formula, symmetry, theory, CBM effective mass [m_e]
CaAsO2Br, "P2_1/m, No. 11", r2SCAN meta-GGA, 0.93
K6NiCl8 (potassium nickel chloride), "Fm-3m, No. 225", r²SCAN+U+rVV10, 7.70
SnMg2SiN4, "I-42m, No. 121", r2SCAN meta-GGA, 0.26
Cs4HfS4, I-42m, r²SCAN+rVV10, 0.92
MoCs2I4Cl2, "P-1, No. 2", r²SCAN+U+rVV10, 1.20
Cr2S3, P-31c, r2SCAN meta-GGA, 0.80
C12H9CdCl2N3, "P-1, No. 2", r²SCAN+rVV10, 8.00
LaMgReO6 (lanthanum magnesium rhenium oxide), "P312, No. 149", r2SCAN meta-GGA, 1.40
Na3Y2RhO6, C2/m, r2SCAN meta-GGA, 2.50
SrCa2Te3O9, "P2_1, No. 4", r2SCAN meta-GGA, 2.70
AgScF4, Cmmm, r2SCAN meta-GGA, 0.68
V2O3F3, "P1, No. 1", r²SCAN+U, 8.70
FrLaNb2O7 (francium lanthanum niobium oxide), "P4/mmm, No. 123", r2SCAN meta-GGA, 0.57
CsNiRuBr6, P312, r²SCAN+U+rVV10, 21.00
MgSO4, "Pnma, No. 62", r2SCAN meta-GGA, 0.51
C6H16MgO8, "P2_1/c, No. 14", r²SCAN+rVV10, 5.10